DFT results

| crystal | space group | case | expt. | theory | remark | result |
|---|---|---|---|---|---|---|
| Sr2Fe2OSe2F2 | I4/mmm | no spin | - | DFT-LDA | - | average DOS within approximately ±0.2 eV of the Fermi level 1.083 states/eV per atom |
| Bi2Te3-type indium sesquitelluride | - | +2.25% uniaxial strain along [11-20] | unstrained In2Te3 (β, F-43m): band gap 1.02 eV (300 K, indirect, optical) | HSE06+D3(BJ) | - | theoretical band-gap energy 0.00 eV |
| NaZrPO5 | C2/c | - | - | r²SCAN | - | min. P–1NN distance 1.538 Å; distance from phosphorus to the furthest atom in its first coordination sphere 1.542 Å |
| CaFeOTe | P21/m | +2% biaxial strain in the (001) plane | - | r²SCAN | - | theoretical band-gap energy 1.40 eV |
| Ti2PdRh5 | I4/mmm | - | - | PET-OMAD-S (machine-learned potential) | - | min. optical phonon freq. at Γ (imag. as negative) 98.63 1/cm |
| InGa7Se5S3 | P3m1 | at 3 GPa | - | HSE06+D3 | - | relative volume change -8.547 % |
| La3TiSb5 | P63/mcm | - | - | HSE | doubtful: it includes the strain energy of another functional's geometry | enthalpy of formation -1.17 eV per atom |
| YCo2Mg3 | P6/mmm | - | - | MACE-MPA-0 (machine-learned potential) | - | elastic modulus C44 46.89 GPa; Voigt-Reuss-Hill Poisson ratio ν_VRH 0.261; longitudinal sound speed in the polycrystalline material 4.991 km s⁻¹; transverse acoustic velocity vT in polycrystalline form 2.839 km s⁻¹; Debye characteristic temperature from elastic data 353.1 K |